KAlSi in No. 194 was studied in PET-OMat-S+D3(BJ) (machine-learned potential), where its isotropic shear modulus μ (Hill approximation) equals 24.26 GPa, its Young's modulus E in the Hill approximation equals 58.47 GPa, its elastic tensor component C11 equals 115.4 GPa, its elastic tensor component C12 equals 38.81 GPa, its elastic tensor component C13 equals 1.85 GPa and its elastic tensor component C33 equals 38.89 GPa.
Measurements on unstrained MgO (Fm-3m) find a band gap of 7.67 eV (ground-state structure, not zinc-blende). Within DSH, B1 magnesium monoxide (+4.5% shear strain between [001] and [110]) is found to have a calculated band gap of 8.3 eV.
LaYCuGe in Amm2 was studied in PET-MAD-S 1.6 (machine-learned potential) (remark: without LO-TO splitting), where its maximum zone-center phonon frequency (no LO-TO splitting) equals 177 cm⁻¹.
Within LDA, HgGeS in No. 156 (-2.4% biaxial strain in the (0001) plane) (remark: without LO-TO splitting) is found to have a maximum zone-center phonon frequency (no LO-TO splitting) of 382 cm⁻¹.
ordered AlP₀.₆As₀.₄ in No. 160 was studied in HSE06, where its calculated band gap equals 2.1 eV.
molybdenum mononitride (MoN) in No. 160 was studied in PBEsol, where its resistivity ρ at 300 K equals 19 μΩ cm.
Within r2SCAN+rVV10, Li₄SrSb₂ in No. 166 is found to have an orientationally averaged effective hole mass (harmonic average) of 0.320 mₑ.
Within optB88-vdW, Hf5ZrC2 in C2/m is found to have a density of states N(E) averaged over approximately EF ± 0.4 eV of 0.810 states/eV per atom.
Within PET-OMat-S (machine-learned potential), Y₃Au₂In in No. 123 is found to have an elastic tensor component C44 of 34.91 GPa, a VRH Poisson's ratio of 0.310, an isotropic aggregate VP of 3.576 km/s, an isotropic aggregate VS of 1.875 km/s and a Debye temperature (elastic) of 214.9 K.
ScAgSSe in R3m was studied in GAM, where its softest optical mode frequency at q = 0 (negative if unstable) equals 38.03 cm⁻¹.
Fe8Co2AlSn in I4/mmm was studied in PBEsol, where its bulk modulus B0 equals 172 GPa.
Within MACE-MPA-0 (machine-learned potential), MgZn2S3 in I-4m2 (+2.25% shear strain between [001] and [110]) is found to have a strain-induced change in total energy of 1.199 meV per atom and a shear stress σs of 0.805 GPa.
Within r2SCAN, 15R-SiC in R3m (-1.6% uniaxial strain along [11-20]) is found to have a softest optical mode frequency at q = 0 (negative if unstable) of 169.1 cm⁻¹.
Mg₄RhCu in No. 97 was studied in HSE06, where its atomic volume equals 18 Å^3/atom.
Within HSE06, Sc3InY2N6 in Pmmm is found to have a calculated band gap of 1.5 eV.
K4IClBr2 in I-4 was studied in r2SCAN, where its formation energy equals -1.9 eV/atom.
pseudocubic Si₃P₄ in No. 215 (+1.5% biaxial strain in the (110) plane, other dimensions held) was studied in r2SCAN, where its average nearest-neighbor distance ⟨dNN⟩ equals 2.282 Å, its minimum first-shell distance around Si equals 2.280 Å and its distance from Si to its farthest first-shell neighbor equals 2.293 Å.
Within PBEsol, magnesium metastannate (MgSnO₃) in No. 62 (remark: without LO-TO splitting) is found to have a maximum zone-center phonon frequency (no LO-TO splitting) of 691 cm⁻¹.
Within LDA, LN-type zinc metatitanate (+3% biaxial strain in the (0001) plane, other dimensions held) is found to have a strain-induced change in total energy of 27.18 meV per atom and an average in-plane stress (σxx + σyy)/2 (tensile > 0) of 14.11 GPa.
Within WC, cobalt digermanide (CoGe₂) in No. 58 is found to have a density of states N(E) averaged over approximately EF ± 0.2 eV of 0.508 states/eV per atom.
Within r2SCAN, Hf₃ZrCN₃ in No. 221 is found to have a formation energy of -1.8 eV/atom.
orthorhombic lanthanum gallium oxide in No. 62 was studied in PBEsol (remark: without LO-TO splitting), where its maximum zone-center phonon frequency (no LO-TO splitting) equals 682 cm⁻¹.
Within optB86b-vdW, CaRhN in No. 123 is found to have a density of states N(E) averaged over approximately EF ± 0.4 eV of 0.482 states/eV per atom.
Within optPBE-vdW, Ba₂SrNSb in No. 123 (on the lattice of Ba2SrNBi) (remark: without LO-TO splitting) is found to have a maximum zone-center phonon frequency (no LO-TO splitting) of 135 cm⁻¹.
Within MEAM (force field), MnFe₃ in No. 194 is found to have an atomic volume of 12 Å^3/atom.
NaAlS₂ in No. 166 was studied in PET-OMAD-S (machine-learned potential), where its formation energy equals -1.2 eV/atom.
Within HSE06, ordered Rb₀.₈Na₀.₂H in No. 166 (remark: without LO-TO splitting) is found to have a maximum zone-center phonon frequency (no LO-TO splitting) of 782 cm⁻¹.
In₂Ga₂AsSb₂P in No. 6 was studied in HSE06 (remark: doubtful: the gap is so narrow that the bands may be inverted), where its orientationally averaged effective hole mass (harmonic average) equals 0.072 mₑ.
Within PET-MAD-S 1.6 (machine-learned potential), Na₃Tl₂Br₅ in No. 12 is found to have an atomic volume of 31 Å^3/atom.
MgCuVO₄ in No. 63 was studied in RPA@r2SCAN, where its formation energy equals -2.2 eV/atom.
Within MACE-MPA-0 (machine-learned potential), AlHf₄N₄ in No. 87 is found to have an atomic volume of 12 Å^3/atom.
stibnite Sb2S3 in Pnma was studied in r2SCAN+D3(BJ), where its distance from Sb to its farthest first-shell neighbor equals 2.835 Å.